DFT results

| compound | symmetry | method | computed E_g^dir [eV] |
|---|---|---|---|
| Al2SnO5 | C2/c | r2SCAN meta-GGA | 3.82 |